Computed values

When Mn5Si3-type Mo5Si3 (under uniaxial strain of -3% in the [0001] direction) is calculated with rSCAN, the electronic density of states near the Fermi level (within about 0.4 eV) is 0.737 states/eV per atom.